| Formula | System | Theory | Remark | Energy change on moving the solute from its most stable bulk Cu site to the most stable segregation site (negative if bound) [eV] |
|---|---|---|---|---|
| S at the Σ = 9 (221)[1-10] symmetric tilt grain boundary in fcc Cu | GB solute coverage = 1.3 atoms nm⁻² | r2SCAN | this method missed its lab check | -0.75 |